Simulation summary

With LDA, we obtain for the Sr2Ca2SbBiO(100) surface (I4mm, no. 107) (4.8 Å thick) an ionization potential of 2.84 eV.
Calculations on the Cd2SnS2Se(11-20) surface (P3m1, no. 156) (9.9 Å thick) with SOGGA yield an ionization potential of 4.59 eV.